Simulation summary

## phosphorus diffusion along the Σ=5 (001) twist boundary of face-centred cubic Ir
RPBE results
remark: the same calculation in r2SCAN missed its lab check
energy change on segregation from the lowest-energy site in bulk Ir (negative if energetically favourable): -1.45 eV